DFT results

Q: What does hybrid DFT (HSE06) give for the Mg<sub>Si</sub>-Al<sub>Si</sub> complex in β-silicon nitride (space group P6<sub>3</sub>/m, #176) (in its lowest form at each charge) (remark: the pair may not be bound; not checked against measurements)?
A: The (−1/−2) level relative to the valence band maximum is 1.40 eV, the pressure derivative of the (-1/-2) level position above the valence-band maximum is 23 meV/GPa and the pressure coefficient of the (-1/-2) transition level relative to the conduction band, as depth below the CBM is -10 meV/GPa.

Task: estimate the PBEsol on HSE06 geometries result for the Zn<sub>Al</sub>-Be<sub>Al</sub> complex in aluminum nitride (AlN) (charge -1, spin 1/2, about Cs symmetry, nucleus: N with 3 Al at 1.85 to 1.86 Å and 1 Zn at 1.96 Å, 3.32 Å from the atom with the most spin).
Answer: isotropic ¹⁴N hfcc 0.85 MHz, nitrogen-14 anisotropic hyperfine parameter (A∥ − a)/2 2.31 MHz, C<sub>Q</sub>(¹⁴N) 0.91 MHz and atomic spin population (Voronoi partitioning) 0.044 electrons

Task: estimate the PBE0-D3(BJ) on r2SCAN+rVV10 geometries result for one Xe atom in a-SiBCN containing 8 at.% H (Si<sub>28</sub>B<sub>24</sub>N<sub>54</sub>C<sub>8</sub>H<sub>10</sub> cell) (at one cell's lowest site, centred 3.09 Å from the nearest atom of the undisturbed glass, closest contact Xe to H 3.10 Å) (remark: not checked against measurements; the glass is a bond-switching model).
Answer: solution energy (relative to the free gas, negative if bound) -0.60 eV

Q: What does RPBE//rev-vdW-DF2 give for the elementary step Al(CH<sub>3</sub>)<sub>2</sub>Cl<sub>2</sub>* → Al(CH<sub>3</sub>)<sub>2</sub>Cl* + Cl* on D0₂₃-type ZrAl<sub>3</sub>(110) with Al termination (remark: this method puts whole depositions too far uphill)?
A: The reaction energy at infinite separation of the adsorbed species is -0.15 eV.

Task: estimate the r2SCAN with semicore states result for an O atom (bonded to 1 Ga and 2 Zn at 1.82 to 1.93 Å) in amorphous GaZnO_x (Ga/Zn = 1/2) (defect-free, quenched sample 6) (remark: such values missed their lab check; a learned potential made the glass; the sign means little, as η is near 1).
Answer: ¹⁷O quadrupole coupling constant (C_Q) 4.71 MHz

Task: estimate the r2SCAN on r2SCAN+rVV10 geometries result for a C atom (in C9H24N3Zr; bonded to 2 H, N and C; C-N 1.47 Å, C-C 1.52 Å) of the adsorbed product of the step Zr(NEtMe)4 → Zr(NEtMe)3* + NEtMe* on bare TiN(100) (coverage 0.86 per nm²) (remark: the product may have lower forms).
Answer: C Bader charge (ground state) 0.34 e

Task: estimate the r2SCAN on r2SCAN+rVV10 geometries result for a surface In atom (bonded to 5 O, and to F of the adsorbate; 0.8 Å below the adsorbate-free surface's top heavy atom; one of 2 alike) beside reacted HF (split into F (on In) and H (on O)) on In<sub>2</sub>O<sub>3</sub>(111) (bixbyite, clean surface) (coverage 0.56 per nm²) (remark: other products may be lower).
Answer: In Bader charge (ground state) 1.97 e, net Bader charge of the core-ionized indium atom, core-hole charge included 2.41 e and range of initial-state In 3d5/2 core-level shifts among like atoms (max − min) 0.13 eV

Task: estimate the PW6B95-D3(BJ)//ωB97X-D3(BJ) result for the protolytic elimination of CH<sub>4</sub> from Sn(CH<sub>3</sub>O)(CH<sub>3</sub>)<sub>3</sub> + CH<sub>3</sub>OH to form Sn(CH<sub>3</sub>O)<sub>2</sub>(CH<sub>3</sub>)<sub>2</sub> in the gas phase.
Answer: Δ<sub>r</sub>H(298 K) -57.5 kJ mol⁻¹

Q: What does DD-PBE0 on HSE06 geometries give for the In<sub>Hf</sub>-C<sub>O</sub> complex in monoclinic hafnium oxide (space group P2<sub>1</sub>/c, #14) (charge 0, spin 1/2, on the O site with 3 Hf at a mean 2.08 Å, about C1 symmetry, nucleus: Hf with 7 O at 2.04 to 2.26 Å, 3.02 Å from the atom with the most spin) (remark: the isotropic part lacks core polarization)?
A: The ¹⁷⁷Hf isotropic hyperfine parameter a<sub>iso</sub> is 29.4 MHz and the axial part (A∥ − A<sub>iso</sub>)/2 of the ¹⁷⁷Hf hyperfine tensor is 1.98 MHz.

Q: What does rev-vdW-DF2 give for the reaction AlH(CH3)2* → Al(CH3)2* + H* on Al-terminated RuAl(100) precovered with 1.9 dmbd per nm² (1.61 nm² cell, dmbd: 2,3-dimethylbutadiene)?
A: The breaking Al-H bond distance at the TS is 2.17 Å, the ν<sub>imag</sub> of the transition state (magnitude, slab frozen) is 1024 1/cm, the total net Bader charge of the adsorbed species in the TS geometry is -0.37 e and the E<sub>ZPE</sub>(TS) − E<sub>ZPE</sub>(IS) is -0.09 eV.

Q: What does r2SCAN+rVV10 give for wurtzite AlN with Mg on 8.33% of the cation sites and Hf on 8.33% of the cation sites ((0001) film at -3% biaxial strain, one quasi-random Al40Mg4Hf4N48 cell, uniform polarization reversal through the layered hexagonal structure)?
A: The average relative displacement of anions and cations on polarization reversal is 1.265 Å and the anion effective charge Z<sub>eff</sub> averaged over its displacement is -2.91 e.

Task: estimate the optB88-vdW on rev-vdW-DF2 geometries result for an ordered monolayer of the phosphonic acid C7H9O3P (R-PO(OH)2 → RPO3H* + ½ H2, R = benzyl) on bare Ag(111) substrate (3.47 molecules per nm², 1 per cell) (remark: this kind of calculation missed its lab check; such changes were mostly too negative; noisy by about 0.05 eV).
Answer: work function change upon coating -0.48 eV

Q: What does r2SCAN on HSE06 geometries give for Ir on Si's site in zinc-blende SiGe (space group F-43m) (an ordered alloy, charge 0, spin 1/2, about C3v symmetry, nucleus: Si with 4 Ge at 2.39 to 2.40 Å, 4.03 Å from the atom with the most spin, mean of 3 alike)?
A: The atomic spin population (Voronoi partitioning) is 0.047 electrons.

Q: What does DFT (r2SCAN) give for Ti_Si close to the SiO<sub>2</sub>–Si<sub>3</sub>N<sub>4</sub> interface (1.1 Å into the amorphous SiO2 from interface 2, at a site bonded to 1 N + 3 O) (remark: one site in one model; shallow levels aren't counted)?
A: The most stable defect charge state with the Fermi energy at the amorphous Si<sub>3</sub>N<sub>4</sub> valence-band edge is 0.00 e and the stable charge state at the CBM of amorphous Si<sub>3</sub>N<sub>4</sub> is -1 e.

Task: estimate the PBE0-D3(BJ)//ωB97X-D3(BJ) result for ZrH<sub>2</sub>Cl<sub>2</sub> + AlH<sub>3</sub> → ZrH<sub>3</sub>Cl + AlH<sub>2</sub>Cl (gas-phase ligand exchange) (remark: not checked against measurements).
Answer: Δ<sub>r</sub>H(298 K) 56.9 kJ mol⁻¹

Q: What does r2SCAN-D4/SMD//B3LYP-D4 give for the aqueous cleavage of the Si-O bond of Si(OH)3-OC2H5 (a cluster model of deposited SiO2) by HF with H3O⁺ (3 further explicit waters, etchant at 1 mol/L, its parts already together, an alternative to the lowest path found, associative path) (remark: this method missed its lab check)?
A: The activation free energy at 25 °C (largest rise from the reactants or any earlier minimum) is 61.1 kJ mol⁻¹.

Q: What does harmonic transition-state theory on optB88-vdW//rev-vdW-DF2 give for the reaction Hf(N(CH3)2)3(NH3)* → Hf(HN(CH3)2)(N(CH3)2)2(NH2)* on Hf/N-terminated HfN(100) (remark: the same calculation in rev-vdW-DF2 missed its lab check on barriers)?
A: The log10 of the forward rate constant in s⁻¹ at 200 °C is 5.3, the log10 of the forward rate constant in s⁻¹ at 300 °C is 6.8, the log10 of the forward rate constant in s⁻¹ at 400 °C is 7.8 and the decadic logarithm of the backward rate coefficient in s⁻¹ at 300 °C is 1.6.

Q: What does ωB97M(2) with measured sublimation enthalpies give for the reaction WOCl4(g) + 3 HCOOH(g) → W(s) + 3 CO2(g) + 4 HCl(g) + H2O(g) (remark: the same calculation in ωB97M-V missed its lab check)?
A: The change in enthalpy on reaction, ΔH, at 298 K is 0.54 eV.

Q: What does r2SCAN+rVV10 on rescaled rev-vdW-DF2 geometries give for a single Mg-for-Si substitution 3.4 Å under the mixed Si–Ti termination of TiSi(210) (axes b < c < a) (remark: the same calculation in rev-vdW-DF2 missed its lab check on pure metals)?
A: The substitutional energy of Mg at the Si site (μ_Mg and μ_Si from the pure solids) is 2.97 eV and the ΔE<sub>seg</sub> (this site minus the equivalent site at 5.0 Å depth) is 0.18 eV.

Task: estimate the PBEsol ΔSCF on r2SCAN+rVV10 geometries result for a surface Al atom (bonded to 9 Al, and to W of the adsorbate; 0.1 Å above the adsorbate-free surface's top heavy atom; one of 3 alike) beside the adsorbed product of the step W(CO)6 → W(CO)5* + CO* on adsorbate-free Al(111) (coverage 0.91 per nm²) (remark: its lab check passed, but had no case like this; the product may have lower forms).
Answer: E<sub>B</sub>(Al 2p3/2) (E<sub>F</sub> = 0, calibrated to one experimental line) 72.82 eV and aluminum 2p3/2 core-electron binding energy shift (ΔCEBE) from the same level in the substrate 0.18 eV

Q: What does DFT-PBEsol give for the Zr atom at the Mo/Ta coincidence interface with Mo(110) ∥ bcc Ta(110) (one solute atom per 0.63 nm², matched at 9:8 surface cells, rotated by 19.5°, Ta strained by 1.1% and 1.1%) (remark: the same calculation in r2SCAN missed its lab check; an idealized interface, with no sites tried inside the Ta; an atom of the conductor has entered the other material)?
A: The solute-induced change in the work of separation per solute atom in the Rice-Wang model, solute on the Ta side after fracture (negative = embrittling) is 0.64 eV.

Task: estimate the LC-ωPBE-D3(BJ)/SMD//B3LYP-D4 result for the aqueous cleavage of the Sn-O bond of Sn(CH<sub>3</sub>)<sub>2</sub>(OH)-OSn(OH)<sub>2</sub>CH<sub>3</sub> (a cluster model of a tin-oxo resist) by OH⁻ (3 further explicit waters, etchant at 1 mol/L, hydrolysis) (remark: this method missed its lab check; no saddle was found, so a constrained structure stands in for it; includes the metal's uptake of water; the metal may hold too few waters; forms with a further bridge, which can be much lower, were left out).
Answer: Gibbs energy of the activated complex for tin–oxygen bond rupture minus that of the isolated reactants at 25 °C -9.1 kJ mol⁻¹

Task: estimate the DFT (r2SCAN) result for a freestanding [100]-oriented nanowire, 1.58 nm in diameter, of tetragonal titanium trialuminide (Al<sub>3</sub>Ti) (space group I4/mmm, #139) (D022 structure, 48 atoms per repeat, as Al36Ti12) (remark: magnetic here, unlike the bulk, perhaps spuriously; functionals differ widely on its moments).
Answer: Fermi-level DOS per atom 0.518 states/(eV atom)

Q: What does PBEsol with a finer k-mesh on r2SCAN+rVV10 geometries give for a shorted capacitor of wurtzite ZnO (0001) between Zr-ended ZrN(111) electrodes (8 cation planes thick, rock-salt ZrN strained to fit the film, single domain) (remark: the same calculation in HSE06 missed its lab check; an interface reacted; sensitive to the k-mesh; a band edge is near the Fermi level in r2SCAN+rVV10, so carriers may spill into the film)?
A: The electron Schottky barrier height with polarization pointing away from the interface is -0.53 eV, the n-type Schottky barrier with polarisation pointing towards the interface is -0.33 eV, the hole barrier height for polarization directed away from the interface is 1.24 eV and the hole barrier Φ<sub>h</sub> at the interface with positive bound polarization charge is 1.04 eV.